We ran rev-vdW-DF2 on adsorbed H$_2$ on Si-terminated NiSi$_2$(111) carrying 9.5 pre-adsorbed Cl per nm² (slab cell with a surface area of 1.15 nm²) (remark: this method missed its lab check on clean surfaces; the surface itself rearranges) and found that its adsorption energy (negative if bound) is -0.05 eV and its change in adsorption energy from the clean surface (positive if weaker) is 0.00 eV.
We ran harmonic transition-state theory on rev-vdW-DF2 on the elementary step cyclo[CCCH$_2$CH$_2$CCH(O)CH$_2$CH$_2$]* → cyclo[CCCH$_2$CH$_2$CH(O)CCH$_2$CH]* + H* on the Ir(100) surface (remark: this method missed its lab check on barriers) and found that its log10 of the forward rate constant in s⁻¹ (200 °C) is 7.4, its log10 of the forward rate constant in s⁻¹ (300 °C) is 8.5, its log10 of the forward rate constant in s⁻¹ (400 °C) is 9.2 and its log10 of the backward rate constant in s⁻¹ (300 °C, per site at unit coverages) is 4.7.
We ran ωB97X-D3(BJ) on an intermediate of the gas-phase ligand exchange Pt(CH2CHCH2)2 + GeH4 → PtH(CH2CHCH2) + GeH3CH2CHCH2 (singlet, whose only reacting bonds are the old Pt-C and the new Pt-H) and found that its Pt-C distance (bond that the reaction breaks) is 2.17 Å, its Pt-C Mayer bond order (bond that the reaction breaks) is 1.52, its Ge-H distance (bond that the reaction breaks) is 2.56 Å, its Ge-H Mayer bond order (bond that the reaction breaks) is 0.11, its Pt-H distance (bond that the reaction forms) is 1.58 Å and its Pt-H Mayer bond order (bond that the reaction forms) is 0.79.
We ran rev-vdW-DF2 on Al(CH$_3$)$_2$Cl(ads) on (Al,Ir)-terminated IrAl(110) with PF$_3$(ads) already present at 2.9 nm⁻² (slab cell with a surface area of 1.02 nm²) (remark: this method missed its lab check on clean surfaces; a bond is so stretched that an adsorbate may be little more than its pieces; it may split as it lands) and found that its adsorption energy (negative if bound) is -1.66 eV and its change in adsorption energy from the clean surface (positive if weaker) is 0.27 eV.
We ran r²SCAN+rVV10//rev-vdW-DF2 on HCHO* → HCO* + H* on Ru(0001) precovered with 2.9 CH$_2$CHCH$_2$/nm² (slab cell with a surface area of 1.02 nm²) (remark: the same calculation in rev-vdW-DF2 missed its lab check on clean surfaces' barriers) and found that its activation barrier from the adsorbed reactant is 0.15 eV and its energy of the transition state less that on the clean surface, both relative to the gas is -0.09 eV.
We ran ωB97M-V/SMD//B3LYP-D4 on Ge–O scission in SiGe oxide by F⁻(aq) (cluster model: Ge(OH)$_3$-OSiH$_3$) (explicit solvation by 6 further H2O, 1 mol dm⁻³ etchant, by an associative mechanism) (remark: this method missed its lab check) and found that its electronic energy of the reactant complex relative to the separated reactants is -68.1 kJ/mol, its electronic energy of the first transition state relative to the separated reactants (Ge-F forms) is -45.3 kJ/mol, its electronic energy of the intermediate relative to the separated reactants (adduct) is -79.3 kJ/mol, its electronic energy of the second transition state relative to the separated reactants (Ge-O breaks) is -24.4 kJ/mol and its electronic energy of the product complex relative to the separated reactants is -58.2 kJ/mol.
We ran r²SCAN on HSE06 geometries on the Mo$_{\mathrm{C}}$ defect in diamond (C) (charge 0, spin 1, about Td symmetry, nucleus: C with 4 C at 1.54 Å, 3.57 Å from the atom with the most spin, mean of 6 alike) (remark: in a test radical the isotropic part was over 25% off the all-electron value) and found that its isotropic ¹³C hyperfine coupling a is 0.02 MHz and its axial ¹³C hyperfine coupling b (A∥ = a + 2b) is 0.45 MHz.
We ran r²SCAN on r²SCAN+rVV10 geometries on the reaction Ti-O + H2S → Ti-SH + H-O of one molecule with one Ti-O bond in TiO$_2$ with an amorphous structure (a single typical 1.96 Å bond between the attacked Ti (bound to 6 O) and the leaving O (bound to 3 Ti, angles to the bond 99° and 102°)) (remark: not checked against measurements; a learned potential made the glass; other bonds change too; the search is unsure in glasses with a metal) and found that its energy of the molecule beside the bond before it reacts (relative to the free gas and the empty glass) is 2.96 eV.
When the band of the O-H stretch of hydrogen-bonded OH bonded to Si (the lower in wavenumber of 2 such; one mode per cell) at the reacting site after the step Al-O-H* + Hf(NMe2)4 → Al-O-Hf(NMe2)3* + HNMe2 (earlier: AlMe3 monomer binds at O-H and loses Me as CH4, then H2O replaces the grafted group's Me with OH, releasing CH4 (twice)) on (101) surface of α-cristobalite SiO$_2$ with 4.9 Q³ silanols/nm² (1.6 nm² per periodic cell) is calculated with r²SCAN+rVV10 (remark: such values missed their lab check in r2SCAN+rVV10; the product may have lower forms), the harmonic wavenumber is 2020 cm-1 and the harmonic wavenumber with D in place of H is 1507 cm-1.
When the recoil ejection of F from the surface of initially bare amorphous InGaZnO4, then modified (added HF: 3.4 per nm²) (kick along the outward normal to the F atom, which has 1 F-In bond to the surface and lies 0.90 Å below the highest atom, 1.16 nm² cell at 0 K) is calculated with HSE06 on r²SCAN geometries (remark: not checked against measurements; a learned potential made the glass), the frozen-atom removal energy (to take neutral F far away with every atom frozen) is 5.17 eV.
When a C atom (in a molecule with no bond to the surface; bonded to 3 H and C; one of 4 alike) of intact adsorbed Si(OEt)4 on α-Al$_2$O$_3$ (0001) (hydroxylated, bridging OH: 15.3 nm⁻²) (surface concentration Γ = 0.73 nm⁻²) is calculated with r²SCAN on r²SCAN+rVV10 geometries, the Bader charge of C (ground state) is 0.01 e, the Bader charge of C (with the core hole, counting its charge) is -1.11 e, the adsorbate's gain of Bader electrons with the core hole (which overstates the charge transfer) is 0.05 and the range of the initial-state C 1s shifts over the like atoms (highest less lowest) is 0.56 eV.
We ran RPBE on rescaled r²SCAN geometries on a freestanding 1.87 nm thick membrane with (110) surface orientation, made of TaN [Fm$\bar{3}$m, no. 225] (12-layer slab at 300 K, current in the [001] direction) (remark: not checked against measurements) and found that its ballistic conductance per width is 15.0 G₀/nm, its ballistic conductance per cross-sectional area is 0.619 ×10¹⁵ S/m², its ratio to the bulk's ballistic conductance per area is 0.426, its ratio to the bulk's conductivity (at the same constant relaxation time) is 0.198 and its share of the ballistic conductance in the majority spin channel is 49 %.